Calculated properties

At the DFT (LDA) level, AgInAsCl (P3m1, no. 156) (biaxially strained by +2% in the (0001) plane) shows a strain energy per atom of 5.639 meV per atom and a direction-averaged in-plane stress σ_ip (positive for tension) of 1.669 GPa.